Crystal	Space group	System	Functional	Remark	Result
a single Ge adatom on Ge(100)-(2×1), with one H on each dimer atom	-	-	transition-state theory on HSE06//r²SCAN+rVV10	the same calculation in r2SCAN+rVV10 missed its lab check on barriers; the prefactor is assumed, and may be tenfold off	rate per path of hopping in the easiest direction (25 °C) 1.1e-06 s⁻¹; rate per path of hopping in the easiest direction (100 °C) 0.0082 s⁻¹; rate per path of hopping in the easiest direction (250 °C) 230 s⁻¹; rate per path of hopping in the easiest direction (400 °C) 70000 s⁻¹
rearranged form of bare monoclinic HfO2(001), then modified (added HCl: 5.7 per nm²)	-	recoil ejection of HfCl from the surface, collective outward surface-normal kick of HfCl, 5 Hf-O and 1 Hf-Cl substrate bonds, Hf 2.21 Å below the highest atom, 1.06 nm² cell, 0 K	r²SCAN+rVV10 on r²SCAN geometries	not checked against measurements	frozen-atom removal energy (to take neutral HfCl far away with every atom frozen) 20.93 eV
amorphous In$_2$O$_3$	-	In atom (bonded to 6 O; 2.30 Å from the defect) at an O vacancy (charge 0; the missing O was bonded to 4 In; nearest metals In at 1.7 Å, In at 2.0 Å, In at 2.3 Å, In at 2.7 Å and In at 3.4 Å)	LAK on r²SCAN geometries	such values missed their lab check, which had only other elements; a learned potential made the glass; the sign means little, as η is near 1	quadrupole coupling C_Q of ¹¹⁵In 194 MHz
amorphous InGaZnO4 with 6.9 OH per nm²	-	reaction O-H* + InEt3 → O-InEt2* + C2H6 (first ligand exchange), 1.16 nm² cell	r²SCAN+rVV10	one patch of a glass that a learned potential made; charges from the smooth valence density	Bader charge of the reacting H atom at the transition state 0.44 e; Bader charge of the reacting In atom at the transition state 1.32 e; Bader charge of the reacting C atom at the transition state -0.37 e
ordered Hf$_{0.5}$Zr$_{0.5}$O$_2$	P$\bar{1}$	$\mathrm{Cr_{i}}$, chemically ordered alloy	DD-RSH-CAM	a lower state may be missing; less sure for a partly filled d or f shell; this method missed its lab check	transition level above valence band (+4/+3) 0.76 eV; transition level below conduction band (+4/+3) 5.77 eV; transition level above valence band (+3/+2) 2.74 eV; transition level below conduction band (+3/+2) 3.79 eV; transition level above valence band (+2/+1) 4.80 eV; transition level below conduction band (+2/+1) 1.72 eV
alpha-NbO2	I41/a	P on O's site, on the 16f site with 3 Nb neighbours at a mean 2.04 Å	DFT-r2SCAN	-	Bader charge of the P atom (defect charge +1) -0.96 e; Bader charge of the P atom (defect charge 0) -1.03 e; Bader charge of the P atom (defect charge -1) -0.87 e
hydroxylated wurtzite ZnO(0001) (5.6 bridging OH/nm²)	-	surface O atom (bonded to H and Zn, and to Ga of the adsorbate; 0.6 Å above the adsorbate-free surface's top heavy atom) beside the adsorbed product of the step O-H* + GaCl3 → O-GaCl2* + HCl, 0.92 nm⁻² coverage	PBEsol ΔSCF on r²SCAN+rVV10 geometries	its lab check passed, but had no case like this; the slab has an unscreened polarization field; the slab's own field lowers the top's lines by roughly 0.2 eV against the substrate's; the product may have lower forms	core-level O 1s binding energy (from the vacuum level of the adsorbate-free surface, calibrated to one measured line) 535.49 eV; core-level O 1s binding-energy shift (relative to the substrate's own line) 1.97 eV
bare Rh(111) surface	-	gain peak (mostly the antisymmetric C-H stretch of CH3 bonded to In) in the infrared difference spectrum (after less before, reacting groups only, field normal to the surface, 20 cm-1 line width) of the step InMe3 → InMe2* + Me*, 1.0 nm² surface cell	r²SCAN+rVV10	not checked against measurements; the product may have lower forms	infrared intensity gained (per cell, as that of one line of the same height) 5.7 km/mol
surface reaction CH$_3$CH(CH$_3$)OH_ads → CH$_3$C(CH$_3$)OH_ads + H_ads on Ru(0001) with 2.9 × 10¹⁴ cm⁻² of preadsorbed CH$_2$CHCH$_2$	-	supercell area of 1.02 nm²	RPBE//rev-vdW-DF2	it binds differently on the clean surface	energy of the transition state less that on the clean surface, both relative to the gas 0.77 eV
V_O defect in amorphous In-Sb oxide, In/Sb = 5/1	-	site average	HSE06 (relaxed in HSE06)	a learned potential made the glass; probably too shallow; leaves out levels buried in the valence band, so may be too shallow; some of its traps are shallow in r2SCAN, and may ionise in a larger cell	filled Kohn-Sham defect level relative to the conduction band minimum (charge 0) -1.11 eV
pristine Ta(110)	-	surface Ta atom (bonded to H and 10 Ta, and to N and Si of the adsorbate; 0.2 Å above the adsorbate-free surface's top heavy atom) beside reacted trisilylamine (split into H3NSi3 (on Ta) and 6 × H (on Ta)), 0.81 nm⁻² coverage	RPBE ΔSCF on r²SCAN+rVV10 geometries	its lab check passed, but had no case like this; other products may be lower	core-level Ta 4f7/2 binding energy (from the Fermi level, calibrated to one measured line) 22.45 eV; core-level Ta 4f7/2 binding-energy shift (relative to the substrate's own line) 0.88 eV
3C-SiC (F-43m) containing 3.0×10²¹ cm⁻³ of substitutional Mg_C (6.25% of the C sublattice)	-	neutral dopant in a 3m configuration, repeated periodically, cell clamped at the dopant-free r2SCAN lattice, SO coupling ignored	HSE06 on r²SCAN geometries	not checked against measurements; another form is close in energy, and other methods may prefer it; one dopant per cell can't show mixed charge states	number of free carriers per dopant in the host's bands 0.00
GaSb (space group F-43m) doped with 2.7×10²⁰ cm⁻³ Mg occupying 1.56% of the Ga sublattice	-	ordered neutral dopants, r2SCAN+rVV10 lattice parameters of the pristine host, spin-orbit coupling neglected	TASK on r²SCAN geometries	not checked against measurements	Fermi level below the valence band edge (undoped host with as many holes in rigid bands) 0.175 eV; density of states at the Fermi level (undoped host with as many holes in rigid bands) 2.5e+21 per eV per cm³
reaction of H$_2$O$_2$ with Zn(OH)(TeH)(H$_2$O)$_2$ in water to give H$_2$O and Zn(OH)(OTeH)(H$_2$O)$_2$	-	in pure water, 1 M undissociated molecules, continuum solvation only	DLPNO-CCSD(T)/CBS//B3LYP-D4 plus ωB97M-V/SMD solvation	checked against only a few measurements	Gibbs energy of reaction at 25 °C -203.1 kJ/mol
amorphous indium gallium oxide with an atomic In:Ga ratio of 1:1	-	In atom (bonded to 5 O at 2.04 to 2.42 Å), sample 5, generated by quenching, no defect introduced	r²SCAN with semicore states	such values missed their lab check, which had only other elements; a learned potential made the glass	quadrupole coupling C_Q of ¹¹⁵In -378 MHz
amorphous In-Zn oxide (In:Zn = 1:5)	-	Zn atom (neighbours O at 1.88, 2.03 and 2.20 Å; H at 1.56 Å; nearest metal Zn at 2.59 Å; 1.56 Å from the defect) at an O vacancy holding one H (charge -1; as H on metal; the missing O was bonded to 1 In and 3 Zn; nearest metals Zn at 1.6 Å, Zn at 1.9 Å, In at 2.1 Å, Zn at 2.5 Å and Zn at 3.1 Å)	HSE06 on r²SCAN geometries	such values missed their lab check; a learned potential made the glass; it may ionize in a larger cell; metals trap two of the electrons, and in HSE06 such forms are almost never as stable as charge +1; the sign means little, as η is near 1	quadrupole coupling C_Q of ⁶⁷Zn -37.4 MHz; field-gradient asymmetry η 0.97
α-quartz silicon dioxide	-	($\mathrm{Hf_{Si}}$ + $\mathrm{F_{O}}$) complex, charge 0, spin 1/2, about C1 symmetry, nucleus: O with 2 Si at 1.61 to 1.62 Å, 1.61 Å from the atom with the most spin	r²SCAN on HSE06 geometries	this charge is never the stable one	quadrupole coupling eQVzz/h of ¹⁷O -5.25 MHz; net spin on the atom (in its Voronoi cell) 0.030 electrons
cation-codoped polar orthorhombic ZrO$_2$ containing La (6.25% of cation sites) and Nb (6.25% of cation sites)	-	(001) film biaxially strained by +2%, one Zr$_{28}$La$_2$Nb$_2$O$_{64}$ SQS, P reversal in 32 f.u., lowest path found, path unconstrained	DFT-PBEsol	not checked against measurements; the path passes a structure below both polar states	switching barrier 7.0 meV per formula unit
the reaction MoCl4* + H* → MoCl3* + HCl* on Si-terminated Mo3Si(110) precovered with 14.8 H per nm²	-	1.35 nm² cell	RPBE//rev-vdW-DF2	an adsorbed state may be short-lived; the layer rearranges into a higher form than its reference, and a lower one may exist; the barrier may be too low, as DFT didn't follow the whole path; only an estimate, as no saddle converged	activation barrier from the separately adsorbed reactants 2.38 eV
amorphous In-Ga oxide (In:Ga = 1:2)	-	O atom (bonded to 2 In and 1 Ga at 1.88 to 2.11 Å), defect-free, quenched sample 7	LAK on r²SCAN geometries	such values missed their lab check; a learned potential made the glass	quadrupole coupling C_Q of ¹⁷O 3.69 MHz
CO adsorbed on the clean RuO$_2$(110) surface	-	molecular adsorption, coverage 0.85 nm⁻²	vdW-DF2	the same calculation in r2SCAN+rVV10 missed its lab check	adsorption energy (negative if bound) -1.30 eV
Ru substituting for Si at the coincidence interface of C54 TiSi2(001) with Ti-terminated TiN(111)	-	one solute atom per 1.38 nm², matched at 7:19 surface cells, rotated by 4.2°, TiN strained by -3.1% and -3.6%, with a the shortest axis and c the longest	DFT-r2SCAN	not checked against measurements; an idealized interface, with no sites tried inside the TiN; may depend strongly on the coverage; the host has moments that may be an artifact; the interface was relaxed in a higher electronic state; the conductor would break within itself first	free-surface segregation energy from a substitutional site in bulk TiSi2 (negative if bound) (solute on the TiSi2 fracture surface) -2.06 eV
the aqueous half-reaction [TiCl(OH)(H2O)4]²⁺ + e⁻ ⇌ [TiCl(OH)(H2O)4]⁺	-	-	r²SCAN-D4/SMD//B3LYP-D4 with no outer waters and a literature proton hydration energy	the same calculation in ωB97M-V/SMD missed its lab check; the method's mean absolute error on like measurements is 0.26 V	standard reduction potential vs SHE 0.29 V
reaction 21/2 [AlH(CH3)2]2(g) + 3 [CuI]3(g) → Cu9Al4(s) + 8 Al(CH3)3(g) + 9 Al(CH3)2I(g) + 21/2 H2(g)	-	-	r²SCAN+rVV10//rev-vdW-DF2	this method missed its lab check, putting depositions too far uphill	electronic reaction energy -5.19 eV; reaction free energy with each gas at 1 bar (200 °C) -15.24 eV; reaction free energy with each gas at 1 bar (300 °C) -17.17 eV; reaction free energy with each gas at 1 bar (400 °C) -19.11 eV